DFT results

Calculations on BaPt₂P (#141) with r2SCAN+rVV10 yield a compression modulus of 97 GPa.

Calculations on magnesium zirconium trioxide (MgZrO₃) (#148) with DFT (r2SCAN) yield a compression modulus of 156 GPa.